[optB88-vdW] RbYS2 in R-3m, neutral Rb vacancy, 28-atom cell, from the pure elements (remark: doubtful: it includes the strain energy of another functional's geometry): ΔEf = 3.69 eV
[PET-OMat-S (machine-learned potential)] ordered CoGe₀.₂₅Si₀.₇₅ in R3, neutral Co-on-Ge antisite (Co_Ge), relative to the pure elements, supercell of 32 atoms: ΔEf = 0.89 eV
[PBE] Li6ZnCl8 in Fm-3m, neutral Cl interstitial, 30-atom cell, from the pure elements (remark: doubtful: it includes the strain energy of another functional's geometry): ΔEf = 2.70 eV
[PBE] TaSiAs in P4/nmm, neutral B in an interstitial position (Bᵢ), +1% biaxial (001) strain, 24-atom supercell, elemental reference states (remark: doubtful: it includes the strain energy of another functional's geometry): ΔEf = 2.77 eV